According to PBEsol (partly with r2SCAN force constants) + T-matrix and Boltzmann transport, the As$_\text{Se}$ defect in sphalerite zinc selenide (1×10²⁰ cm⁻³ of defects in the -1 charge state, neglecting phonon-carrier scattering) (remark: the same calculation in r2SCAN missed its lab check on dopants that give free carriers; the change in the bonds probably reaches beyond the atoms calculated) has a lattice thermal conductivity at 300 K (with only the defect's mass change) of 18.1 W/(m K).
According to PBEsol (partly with r2SCAN force constants) + T-matrix and Boltzmann transport, the Cu$_\text{C}$ defect in 3C-silicon carbide (F$\bar{4}$3m) (q = +2, 1 unpaired spin, without phonon-carrier scattering) (remark: the same calculation in r2SCAN missed its lab check on dopants that give free carriers; the defect's scattering is probably a little low; leaves out scattering by the defect's spin or reorientation; may not be converged in the phonon mesh; rough, as it's largely extrapolated to long waves; rough, as its electronic state depends on the k-points; sensitive to a small gap between the defect's levels) has a lattice thermal conductivity at 300 K (1e21 defects/cm³) of 39.0 W/(m K).
According to r2SCAN + T-matrix and Boltzmann transport, the W$_\text{C}$ defect in diamond (carbon) (off-centre W configuration with q = +2, phonon–electron scattering omitted) (remark: this method missed its lab check on dopants that give free carriers) has a lattice thermal conductivity at 300 K (1e17 defects/cm³) of 2290 W/(m K), a lattice thermal conductivity at 300 K (1e18 defects/cm³) of 2040 W/(m K), a lattice thermal conductivity at 300 K (1e19 defects/cm³) of 1180 W/(m K) and a lattice thermal conductivity at 300 K (1e20 defects/cm³) of 317 W/(m K).
At the PBEsol (partly with r2SCAN force constants) + T-matrix and Boltzmann transport level, the Hf$_\text{Zn}$ defect in indium gallium zinc oxide (R3m) (ordered host, 1×10²⁰ defects per cm³ in charge state +2, excluding free-carrier scattering) (remark: the same calculation in r2SCAN missed its lab check on dopants that give free carriers; the defect's scattering is probably a little low; the real, disordered material conducts heat much less well) shows a lattice thermal conductivity at 300 K (along c) of 14.2 W/(m K).
At the HSE06 (partly with r2SCAN force constants) + T-matrix and Boltzmann transport level, Ir on In's site in bixbyite In2O3 (Ia-3) (S6-symmetric In site, charge +1, 1 unpaired electron, no free-carrier scattering, 1e20 defects/cm³) (remark: the same calculation in r2SCAN missed its lab check on dopants that give free carriers; the defect's scattering is probably a little low; leaves out scattering by the defect's spin or reorientation) shows a lattice thermal conductivity at 300 K (free paths limited by boundaries to 20 nm) of 3.65 W/(m K), a lattice thermal conductivity at 300 K (free paths limited by boundaries to 100 nm) of 5.97 W/(m K) and a lattice thermal conductivity at 300 K (free paths limited by boundaries to 1000 nm) of 9.82 W/(m K).
At the PBEsol (partly with r2SCAN force constants) + T-matrix and Boltzmann transport level, the Co$_\text{Ga}$ defect in zinc-blende gallium antimonide (q = -1, 3 unpaired spins, without phonon-carrier scattering) (remark: the same calculation in r2SCAN missed its lab check on dopants that give free carriers; the defect's scattering is probably a little low; leaves out scattering by the defect's spin or reorientation; the host's gap nearly or wholly closes in this functional) shows a lattice thermal conductivity at 300 K (1e17 defects/cm³) of 29.9 W/(m K), a lattice thermal conductivity at 300 K (1e18 defects/cm³) of 29.9 W/(m K), a lattice thermal conductivity at 300 K (1e19 defects/cm³) of 29.0 W/(m K), a lattice thermal conductivity at 300 K (1e20 defects/cm³) of 23.8 W/(m K) and a lattice thermal conductivity at 300 K (1e21 defects/cm³) of 13.0 W/(m K).
At the HSE06 (partly with r2SCAN force constants) + T-matrix and Boltzmann transport level, the B$_\text{i}$ defect in wurtzite zinc oxide (charge state +3, free-carrier scattering neglected, directionally averaged) (remark: the same calculation in r2SCAN missed its lab check on dopants that give free carriers; the defect's scattering is probably a little low; rough, as an atom is too loosely held to be harmonic) shows a lattice thermal conductivity at 300 K (1e17 defects/cm³) of 53.9 W/(m K), a lattice thermal conductivity at 300 K (1e18 defects/cm³) of 51.8 W/(m K), a lattice thermal conductivity at 300 K (1e19 defects/cm³) of 40.1 W/(m K), a lattice thermal conductivity at 300 K (1e20 defects/cm³) of 18.0 W/(m K) and a lattice thermal conductivity at 300 K (1e21 defects/cm³) of 5.36 W/(m K).
According to r2SCAN + T-matrix and Boltzmann transport, the Co$_\text{Al}$ defect in 2H-aluminum nitride (defect charge +2, conc. 1E20 cm-3, w/o free-carrier scattering, directional avg.) (remark: this method missed its lab check on dopants that give free carriers) has a lattice thermal conductivity at 300 K (with only the defect's mass change) of 219 W/(m K).
According to r2SCAN + T-matrix and Boltzmann transport, the H$_\text{P}$ defect in zinc-blende boron phosphide (F$\bar{4}$3m) (1E20 defects/cm3, defect charge -1 e, 1 unpaired e⁻, H relaxed away from the ideal site, free-carrier scattering not included) (remark: this method missed its lab check on dopants that give free carriers; leaves out scattering by the defect's spin or reorientation) has a lattice thermal conductivity at 300 K (with only the defect's mass change) of 328 W/(m K) and a lattice thermal conductivity at 300 K (with only the defect's force-constant change) of 137 W/(m K).
At the PBEsol (partly with r2SCAN force constants) + T-matrix and Boltzmann transport level, As on Si's site in beta-Si3N4 (P63/m) (charge -3, As relaxed off the site, like an interstitial beside a vacancy, no free-carrier scattering, averaged over directions) (remark: the same calculation in r2SCAN missed its lab check on dopants that give free carriers; the defect's scattering is probably a little low; this method makes the pure crystal's conductivity far too high) shows a lattice thermal conductivity at 300 K (1e17 defects/cm³) of 162 W/(m K), a lattice thermal conductivity at 300 K (1e18 defects/cm³) of 155 W/(m K), a lattice thermal conductivity at 300 K (1e19 defects/cm³) of 115 W/(m K) and a lattice thermal conductivity at 300 K (1e20 defects/cm³) of 48.6 W/(m K).